LDA run on RuPtP (F-43m, No. 216) finished: density of states within about 0.2 eV of the Fermi level = 0.345 states/eV per atom, mean Fermi velocity = 8.441 10⁵ m/s